First-principles data

Crystal & Space group & Case & experiment & Method & Remark & Result \\
\hline
3R-MoSe2 & R3m & sheet, 4 layers & - & PBE+D3(BJ) & - & cleaving energy 0.58 J/m2 \\
Pd6ZnHg & P-6m2 & neutral Pd vacancy (site 1 of 2), 24-atom cell, from the pure elements & - & LDA & - & formation energy 1.04 eV \\
Ta3NbC4 & C2/m & - & - & PET-MAD-S 1.6 (machine-learned potential) & - & lowest zone-center optical phonon frequency (negative if imaginary) 40.32 cm⁻¹ \\
MgZnO2 & P3m1 & neutral Mg-on-Zn antisite, 36-atom cell, from the pure elements & - & revPBE+D3(BJ) & doubtful: it includes the strain energy of another functional's geometry & formation energy -2.62 eV \\
delafossite silver indium oxide & R-3m & substitutional Pb on the In site (Pb_In), 1/7 substitution & - & PET-OMAD-S (machine-learned potential) & - & substitution energy 2.06 eV \\
Al₆As₄PSb & Cm & substitutional Ge on the Al site (Ge_Al) (site 5 of 6), 1/12 substitution & - & PBEsol & doubtful: it includes the strain energy of another functional's geometry & substitution energy 1.29 eV \\
titanium(II) hydride (TiH₂) & - & slab cut parallel to the (111) plane, thickness ≈ 10 Å & - & LDA & - & calculated band gap 0.00 eV \\
K2NiF4-type dipotassium manganese tetrafluoride & - & - & ordered moment 4.54 μB (K2NiF4 type, single crystal, for Mn, 4.2 K, neutron scattering) & r2SCAN+rVV10 & - & maximum spin magnetic moment on a single atom 4.173 μ_B \\
BiSb3 & R3m & (11-20) surface, 6.6 Å film & - & PBE & - & CBM depth below vacuum 4.10 eV \\
FeCoB₂ & P2₁/m & - & - & PBE & - & electronic density of states near the Fermi level (within about 0.4 eV) 0.654 states/eV per atom; degree of spin polarisation around EF -52.05 %; maximum spin magnetic moment on a single atom 1.131 μ_B \\
LaHg₂ & P6/mmm & (0001) biaxial strain, ε∥ = -3% & - & r²SCAN & - & electronic density of states near the Fermi level (within about 0.4 eV) 0.736 states/eV per atom \\
LaCu₂InO₄ & C2/m & substitutional N on the O site (N_O) (2-fold site), ε_biaxial = +2%, strain plane (001) in the ordered-cell basis, N doping level 6.25% & - & PBE & - & calculated maximum bandgap in the neighbourhood of the Fermi energy 0.655 eV; calculated occupied-unoccupied gap 0.192 eV \\
Ga₂AlN₂As & P3m1 & substitutional Si on the N site (Si_N) (next to 4 Ga), 1/8 substitution & - & PBE+D3(BJ) & doubtful: it includes the strain energy of another functional's geometry & substitution energy 1.72 eV \\
TiPtSSe3 & P3m1 & - & - & PBE+D3(BJ) & - & electronic density of states near the Fermi level (within about 0.4 eV) 0.341 states/eV per atom \\
TiMoAl₆ & C2/m & - & - & r2SCAN+D3(BJ)-ATM & - & electronic density of states near the Fermi level (within about 0.2 eV) 0.203 states/eV per atom \\
gallium(III) fluoride (GaF₃) & R-3c & - & band gap 9.6 eV (rhombohedral) & MS2 & - & calculated maximum bandgap in the neighbourhood of the Fermi energy 4.813 eV; calculated occupied-unoccupied gap 4.813 eV \\